First-principles data

- a-InGaZnO (In:Ga:Zn = 5:1:3), O atom (bonded to 1 In, 1 Ga and 1 Zn; to 1 In, 1 Ga and 2 Zn without the defect; 2.99 Å from the defect) at interstitial H (charge -1; as a hydroxyl; nearest metals Zn at 2.4 Å, Zn at 2.5 Å, In at 2.5 Å, In at 2.9 Å and In at 3.3 Å): r²SCAN (remark: such values missed their lab check; a learned potential made the glass; it may ionize in a larger cell; metals trap two of the electrons, and in HSE06 such forms are almost never as stable as charge +1; includes a lasting rearrangement of the glass) ¹⁷O quadrupolar coupling constant C_Q 5.92 MHz, quadrupolar asymmetry parameter η_Q 0.37
- gas-phase reaction ZnMe(nBu) → ZnMe + nBu: a collision-limit estimate on PBE0-D3(BJ) (remark: not checked against measurements) log₁₀ of the upper-bound high-pressure-limit rate coefficient in s⁻¹ at 200 °C -11.5, log₁₀ of the upper-bound high-pressure-limit rate coefficient in s⁻¹ at 300 °C -6.3, log₁₀ of the upper-bound high-pressure-limit rate coefficient in s⁻¹ at 400 °C -2.6
- Al7BN8 (Cm), aluminum-site indium, an ordered alloy, on the 4b site with 4 N neighbours at a mean 1.90 Å: DD-RSH-CAM (remark: the carriers may be the host's own; a charge may not be stable) q_min (lowest stable charge state) -2 e
- reaction H2* + F* → HF* + H* on Si-terminated C49-TiSi2(021) (axes a < c < b): RPBE//rev-vdW-DF2 (remark: not checked against measurements) reaction energy for separately adsorbed reactants and products 0.65 eV